DFT results

1. intermetallic VAu3 (space group P4/mmm): HSE06 hybrid DFT (remark: not the ground state; doubtful) lowest zone-center optical phonon frequency (negative if imaginary) 60.23 1/cm
2. SrLi2 (space group P6/mmm): SevenNet-0 (machine-learned potential) lowest zone-center optical phonon frequency (negative if imaginary) 138.0 1/cm
3. CuZr2As3 (space group P-4m2): r2SCAN meta-GGA lowest zone-center optical phonon frequency (negative if imaginary) 68.67 1/cm
4. intermetallic SrMgPd2Zn2 (space group P-3m1): HSE06 hybrid DFT lowest zone-center optical phonon frequency (negative if imaginary) 52.87 1/cm
5. Cd5S3Se2 (space group I-4m2), +1% uniaxial strain along [001]: SevenNet-l3i5 (machine-learned potential) lowest zone-center optical phonon frequency (negative if imaginary) 35.82 1/cm
6. intermetallic Cu2PdZn3 (space group P4/mmm): MACE-MPA-0 (machine-learned potential) lowest zone-center optical phonon frequency (negative if imaginary) 91.17 1/cm
7. cobalt zinc germanide Co2ZnGe2 (space group P-3m1): r2SCAN meta-GGA lowest zone-center optical phonon frequency (negative if imaginary) 136.0 1/cm
8. yttrium zirconium oxide Y2ZrO3 (space group I4/mmm): HSE06 hybrid DFT lowest zone-center optical phonon frequency (negative if imaginary) 112.2 1/cm
9. ZrIrCoAl (space group F-43m), +2.4% biaxial strain in the (001) plane: r2SCAN meta-GGA lowest zone-center optical phonon frequency (negative if imaginary) 152.8 1/cm
10. titanium tin telluride TiSnTe4 (space group P3m1), +1.5% biaxial strain in the (0001) plane, other dimensions held: rVV10 lowest zone-center optical phonon frequency (negative if imaginary) 13.15 1/cm
11. Cd2HgBe2Te5 (space group R3m): SevenNet-0+D3(BJ) (machine-learned potential) lowest zone-center optical phonon frequency (negative if imaginary) 11.48 1/cm
12. potassium sodium gold selenide KNa2AuSe2 (space group Pnnm): SevenNet-l3i5 (machine-learned potential) lowest zone-center optical phonon frequency (negative if imaginary) 31.87 1/cm
13. lanthanum iridium hydride LaIrH6 (space group R-3m), -2.4% biaxial strain in the (11-20) plane: r2SCAN meta-GGA lowest zone-center optical phonon frequency (negative if imaginary) 77.35 1/cm, orientationally averaged electronic relative permittivity εr,∞ 6.323, long-wavelength refractive index n∞ averaged over polarisation directions 2.515
14. lanthanum gold zinc germanide LaAu2ZnGe2 (space group P-3m1): SevenNet-0 (machine-learned potential) (remark: doubtful: it relaxed to a cell whose proportions differ from the given one's by over 8%) lowest zone-center optical phonon frequency (negative if imaginary) 28.35 1/cm
15. SnPb3S3Se (space group R3m): PET-OMAD-S (machine-learned potential) lowest zone-center optical phonon frequency (negative if imaginary) 34.28 1/cm
16. Al3GaN2P2 (space group P3m1): WC lowest zone-center optical phonon frequency (negative if imaginary) 73.94 1/cm
17. vanadium manganese tin carbide VMn3Sn2C2 (space group P3m1), on the lattice of VMn3Ga2C2: PET-OMat-S (machine-learned potential) lowest zone-center optical phonon frequency (negative if imaginary) 83.97 1/cm
18. B3GaP4 (space group P3m1): SevenNet-0 (machine-learned potential) lowest zone-center optical phonon frequency (negative if imaginary) 87.13 1/cm
19. Fe7Co (space group Im-3m): SevenNet-0 (machine-learned potential) lowest zone-center optical phonon frequency (negative if imaginary) 44.81 1/cm
20. In4BaGeSi2 (space group P4/mmm): DFT (PBEsol) lowest zone-center optical phonon frequency (negative if imaginary) 35.55 1/cm
21. niobium palladium silicide Nb2PdSi2 (space group Immm), -0.75% uniaxial strain along [100]: r2SCAN meta-GGA lowest zone-center optical phonon frequency (negative if imaginary) 103.7 1/cm
22. tantalum silicide TaSi (space group I41md): r2SCAN meta-GGA lowest zone-center optical phonon frequency (negative if imaginary) 102.5 1/cm
23. ZnHgSSe (space group P3m1): r2SCAN meta-GGA lowest zone-center optical phonon frequency (negative if imaginary) 30.61 1/cm, average lattice thermal conductivity at 300 K 0.990 W/mK, lattice thermal conductivity κ⊥ (normal to c) at 300 K 1.183 W/mK, c-axis phonon thermal conductivity κph at T = 300 K 0.604 W/mK, direction-averaged lattice contribution to the thermal conductivity at 300 K with every element isotopically pure 0.999 W/mK
24. intermetallic ScPt2Zn (space group I4/mmm): DFT (PBEsol) lowest zone-center optical phonon frequency (negative if imaginary) 102.8 1/cm
25. calcium silver sulfide CaAg2S2 (space group I41/amd): DFT (PBEsol) lowest zone-center optical phonon frequency (negative if imaginary) -33.31 1/cm, orientationally averaged electronic relative permittivity εr,∞ 7.636, long-wavelength refractive index n∞ averaged over polarisation directions 2.763
26. intermetallic BaPt2Cd (space group R-3m): PET-OMat-S (machine-learned potential) lowest zone-center optical phonon frequency (negative if imaginary) 45.78 1/cm
27. intermetallic Nb5Ni (space group Cmmm), at 15 GPa: DFT (PBEsol) lowest zone-center optical phonon frequency (negative if imaginary) 120.2 1/cm
28. wurtz-stannite Cu2MgSiS4, +1.5% biaxial strain in the (001) plane: DFT (PBEsol) lowest zone-center optical phonon frequency (negative if imaginary) 58.17 1/cm, orientationally averaged electronic relative permittivity εr,∞ 6.875, long-wavelength refractive index n∞ averaged over polarisation directions 2.622
29. scandium gallium nitride Sc5GaN6 (space group Pmmm): DFT (PBEsol) lowest zone-center optical phonon frequency (negative if imaginary) 87.87 1/cm
30. K2NaH2F (space group Cm), +1.2% biaxial strain in the (001) plane: DFT (PBEsol) lowest zone-center optical phonon frequency (negative if imaginary) -57.70 1/cm, orientationally averaged electronic relative permittivity εr,∞ 2.629, long-wavelength refractive index n∞ averaged over polarisation directions 1.621
31. VRh (space group P2/m): r2SCAN meta-GGA lowest zone-center optical phonon frequency (negative if imaginary) 120.7 1/cm
32. ZnAl2O4 spinel (space group Fd-3m): r2SCAN+D3(BJ)-ATM lowest zone-center optical phonon frequency (negative if imaginary) 194.5 1/cm, orientationally averaged electronic relative permittivity εr,∞ 3.217, long-wavelength refractive index n∞ averaged over polarisation directions 1.794, double refraction (ne − no) 0.000 [lab value: refractive index 1.782 (spinel, at 589 nm)]